formula & case & functional & R(Al-As) in the transition-state geometry, new bond [Å] & R(C-Al) in the transition-state geometry, new bond [Å] & R(Al-C) in the transition-state geometry, bond broken [Å] & lower bound on ν_imag at the transition state [cm^-1] \\
\hline
clean AlAs (110) & reaction Al(CH3)3(g) → Al(CH3)2* + CH3* (dissociative adsorption; Al(CH3)2 goes to the As atom and CH3 to the Al atom) at two bonded surface atoms (bare Al and bare As), in-plane supercell area 1.36 nm² & r²SCAN+rVV10 & 2.42 & 1.99 & 2.88 & 33 \\